Compound  Case  Method  Remark  Result
hydroxylated monoclinic ZrO2(-111), with 4.5 bridging OH per nm², carrying the product of MoCl5 → MoCl4* + Cl*  H2 adsorbed, 1.33 nm² surface unit cell, gas-phase pressure of 10 Pa  transition-state theory on ωB97M-V//r2SCAN+rVV10  not checked against measurements; the precursor's own reaction is doubtful; the reference surface relaxed to a lower form  log10 of the equilibrium fractional coverage by the intact molecule, ignoring reactions (250 °C) -7.8
diffusion of the Al self-interstitial along the metastable form of the coincidence interface of IrAl(110) with O-terminated α-quartz SiO2(0001)  coincidence-site match of 10:6 surface cells, θ = 0°, SiO2 strain 1.4%, -0.6%  PBEsol  the same calculation in r2SCAN missed its lab check; an idealized interface; the clean interface may be only metastable  migration barrier (along [001]) 1.85 eV; migration barrier (along [1-10]) 1.97 eV; migration barrier in the easiest direction minus the bulk's 1.34 eV; migration barrier in the easiest direction minus the bulk's, plus the segregation energy -9.16 eV